Cl-terminated Si$_{0.5}$Ge$_{0.5}$(100)-(2×1) surface with one Cl per dimer atom, etch step (*Si)SiCl3 + *Ge-Cl → *Si-*Ge + SiCl4(g) (SiCl4 leaving, with a neighbour's Cl; once the site has reacted with 2 Cl2), lateral cell area of 1.22 nm² by r2SCAN+rVV10 (remark: this method missed its lab check on barriers; includes the strain of a crowded layer; one random arrangement of the alloy) → activation barrier 0.52 eV
Si(100)-(2×1), with one H on each dimer atom, reaction Si-H* + Ge2H6 → Si-GeH3* + GeH4, 1.18 nm² cell by r2SCAN+rVV10 (remark: this method missed its lab check on barriers) → activation barrier from the adsorbed state 2.40 eV, apparent barrier (transition state vs. separated reactants) 2.05 eV
SiOCH model surface of methylated a-SiO$_2$ (2.8 Si-CH$_3$/nm², 1.4 OH/nm²), reaction C3H9Si* + H2 → C3H10Si + H* at a full inhibitor layer of (diethylamino)trimethylsilane (bound by SiMe3(NEt2) + H* → SiC3H9* + C4H11N; 0.7 per nm²), lateral cell area: 1.45 nm² by rev-vdW-DF2//r2SCAN+rVV10 (remark: r2SCAN+rVV10 missed its lab check on layers' densities and losses; one patch of a glass that a learned potential made; the slab may have a lower form) → activation barrier from the adsorbed state 2.57 eV, apparent barrier (transition state vs. separated reactants) 2.49 eV, ΔE$_{rxn}$ (separated reactants → adsorbed products) 0.88 eV, ΔE$_r$ for non-interacting reactants going to non-interacting products 1.32 eV, ΔE$_{des}$ (gaseous product) 0.44 eV
TiN(100) (clean surface), reaction thiophene → C4H4S* (with its ring open), lateral cell area: 1.16 nm² by r2SCAN+rVV10 (remark: this method missed its lab check on barriers) → activation barrier from the adsorbed state 0.91 eV, apparent barrier (transition state vs. separated reactants) -0.38 eV
bare (0001) face of ruthenium, reaction MoO2Cl2 → MoOCl* + O* + Cl* (in which further bonds part too), lateral cell area: 1.01 nm² by optB88-vdW//r2SCAN+rVV10 (remark: r2SCAN+rVV10 missed its lab check on barriers; a higher saddle may lie on the way; the adsorbed molecule has a nearly broken bond; the saddle may be that of another motion) → activation barrier from the adsorbed state 0.51 eV
OH-terminated amorphous Al$_2$O$_3$ (7.2 OH nm⁻²), reaction C4H10O3P* + H* → C4H10 + HO3P* at a full inhibitor layer of butylphosphonic acid (bound by BuPO3H2 + OH* → PC4H10O3* + H2O; 5.4 per nm²), lateral cell area: 1.11 nm² by optB88-vdW//r2SCAN+rVV10 (remark: r2SCAN+rVV10 missed its lab check on layers' densities and losses; a higher saddle may lie on the way; one patch of a glass that a learned potential made; other bonds change too; the slab has a lower form) → activation energy 3.28 eV
(0001) face of beta-Si$_3$N$_4$ carrying 6.0 NH$_2$ and 6.0 NH groups per square nanometer, etch step (*N)2(*NH)SiCl + HF(g) + H2O(g) → (*N)2(*NH)SiF + HCl(g) + H2O(g) (HF replacing Cl, with H2O as the proton's relay), periodic slab with a lateral area of 1.50 nm² by rev-vdW-DF2//r2SCAN+rVV10 (remark: r2SCAN+rVV10 missed its lab check on barriers) → activation energy from the adsorbed state 1.52 eV, E(TS) − E(separated reactants) 0.43 eV, backward barrier from the surface-bound products 1.65 eV
AlN(10-10), with one NH2 on each top Al and one H on each top N, reaction N-H* + ZrCp(NMe2)3 → N-Zr(C5H5)(NMe2)2* + HNMe2 (first ligand exchange), 0.93 nm² cell by r2SCAN+rVV10 (remark: this method missed its lab check on barriers) → activation energy from the adsorbed state 0.93 eV, apparent activation energy (TS relative to the separated reactants) -0.01 eV, backward barrier from the adsorbed products 0.22 eV
otherwise clean Si0.25Ge0.75(001)-2×1, reaction H* + H* → H2(g) (recombinative desorption) at neighbouring atoms of two dimers in one row (Si-H and Si-H), 2.51 nm² cell by RPBE//r2SCAN+rVV10 (remark: r2SCAN+rVV10 missed its lab check on barriers; one random arrangement of the alloy) → activation barrier 1.87 eV, backward barrier from the adsorbed products 0.48 eV
amorphous HfO$_2$ film surface carrying 6.7 fluorine atoms per nm², ligand transfer F* + HI → I* + HF, which hands I to a top Hf atom (originally bonded to 5 F and 1 O), lateral cell area of 1.19 nm² by r2SCAN+rVV10 (remark: this method missed its lab check on barriers; one patch of a glass that a learned potential made; the barrier may be largely the molecule's release from another site; the products lie above the transition state; the saddle covers only part of the step; the surface is metastable, as it has a lower form) → activation energy from the adsorbed state 0.71 eV, energy of the transition state relative to the isolated reactants 0.10 eV, E$_a$,overall (largest rise from any state to a later one, incl. desorption) 0.89 eV
hydroxylated wurtzite ZnO(0001) with 5.6 bridging OH/nm², reaction O-H* + ZnMe2 → O-ZnMe* + CH4 (first ligand exchange), 1.08 nm² slab cell by HSE06-D3(BJ)//r2SCAN+rVV10 (remark: r2SCAN+rVV10 missed its lab check on barriers; a higher saddle may lie on the way; the polar slab has an unscreened field; the saddle covers only a later part of the step) → energy barrier measured from the start of the path 0.55 eV, apparent activation energy (TS relative to the separated reactants) -0.68 eV, backward barrier from the adsorbed products 0.90 eV
clean (101) surface of anatase TiO$_2$, etch step HF(g) → F (on 1 Ti) + H (on 1 O) (HF splitting its H-F bond, starting over Ti and O), lateral cell area of 1.16 nm² by rev-vdW-DF2//r2SCAN+rVV10 (remark: not checked against measurements) → activation energy from the adsorbed state 0.12 eV, energy of the transition state relative to the isolated reactants -0.45 eV, reverse activation energy 0.59 eV
biaxially strained (−1.5%) clean Si(001)-(2×1), reaction C (second layer) + Si (top layer) → C (top layer) + Si (second layer) (direct exchange between the top two layers; the two bonded atoms swap places directly, with no adatom or vacancy to help), 2.29 nm² slab cell by rev-vdW-DF2//r2SCAN+rVV10 (remark: not checked against measurements; a bare dimer is flat rather than buckled in some state) → activation barrier 2.18 eV, reverse activation energy 2.34 eV
W(110) with 3.5 F per nm² on its terrace, etch step *WO + *F → WOF(g) (the W is an adatom, and takes F from the terrace), 1.13 nm² cell by r2SCAN+rVV10 (remark: not checked against measurements; a higher saddle may lie on the way; the saddle may be that of another motion) → activation barrier 0.46 eV, backward barrier from the adsorbed product state 1.27 eV
InF3(01-12), ligand transfer F* + HCl → Cl* + HF, which hands Cl to a top In atom (originally bonded to 6 F), 1.17 nm² cell by HSE06-D3(BJ)//r2SCAN+rVV10 (remark: r2SCAN+rVV10 missed its lab check on barriers) → activation energy from the adsorbed state 0.05 eV, energy of the transition state relative to the isolated reactants -0.24 eV, backward barrier from the adsorbed product state 0.81 eV, E$_a$,overall (largest rise from any state to a later one, incl. desorption) 0.61 eV
otherwise H-passivated Ge(110) surface, reaction AsH2C(CH3)3(g) → AsHC(CH3)3* + H* (dissociative adsorption) at two bonded surface atoms (bare Ge and bare Ge), 1.36 nm² slab cell by HSE06-D3(BJ)//r2SCAN+rVV10 with a ωB97M-V cluster correction (remark: r2SCAN+rVV10 missed its lab check on barriers) → activation energy from the adsorbed state 1.11 eV, apparent activation energy (TS relative to the separated reactants) -0.08 eV, reverse activation energy 1.64 eV
hydroxylated monoclinic ZrO2(-111), with 4.5 bridging OH per nm², etch step HBr(g) → Br (on 1 Zr) + H (on 1 O) (HBr splitting its H-Br bond, starting over Zr and O), periodic slab with a lateral area of 1.33 nm² by r2SCAN+rVV10 (remark: not checked against measurements; no saddle was found) → activation energy E$_a$ referenced to the path's starting point 0.00 eV